compound, symmetry, system, functional, remark, substitution energy [eV]
Hg2CuBS4, I-4, "Ag_Hg (site 1 of 2), 1 out of 8", r2SCAN+D3(BJ)-ATM, -, 0.31
Cs2TeI4, I4/mmm, "Br_Te, 1 out of 4", PET-OMat-S (machine-learned potential), -, 1.08
lanthanum chromium selenide (LaCr4Se8), R-3m, "substitutional vanadium on the Cr site (site 2 of 2), 1 out of 8", PET-OMat-S (machine-learned potential), -, -0.41
wurtz-stannite CdAg2SiS4, -, "Ge_Si, 1 out of 4", PBEsol+D3, doubtful: it includes the strain energy of another functional's geometry, 1.12
WTe2, -, "Bi substituting for Te in a sheet, 1 in 24", LDA, doubtful: it includes the strain energy of another functional's geometry, 1.64
lithium barium magnesium silicide (Li2BaMg2Si2), R-3m, "Au_Li, 1 out of 14", r²SCAN, -, -0.36
cobalt aluminum silicide (Co2AlSi2), P-3m1, "Sn_Co, 1 out of 12", HSE06, -, 3.92
Ti2GeN, R-3m, "Si_Ge, 1 out of 7", PBEsol, -, 0.07
Sc2HfP2, P4/mbm, "Se substituting for P, 1 in 16", SevenNet-0 (machine-learned potential), -, -0.04
MnPtNi2N, P4/mmm, "Cu substituting for Mn, 1 in 8", PBEsol, doubtful: it relaxed to a cell whose proportions differ from the given one's by over 8%, 1.09
tetragonal CdCu2GeSe4, -, "Sn_Se, 1 out of 16", PBEsol+D3(BJ), doubtful: it includes the strain energy of another functional's geometry, 1.84
YNbN2, P63/mmc, "V substituting for Nb, 1 in 8", r2SCAN+SOC, doubtful: it includes the strain energy of another functional's geometry, 1.22
Ru-Ir compound RuIr3, I4/mmm, "Pd_Ru, 1 out of 8", HSE06, doubtful, 0.66
zincblende SiSn, -, "Sb_Sn, 1 out of 16", SevenNet-0+D3(BJ) (machine-learned potential), -, 0.20
CaMg3Al8, P3m1, "Ga substituting for Al (site 4 of 4), 1 in 24", HSE06, doubtful: it includes the strain energy of another functional's geometry, -0.15
sodium molybdenum oxide (Na2MoO4), Fddd, "substitutional vanadium on the Mo site, 1 out of 4", r²SCAN, -, 1.11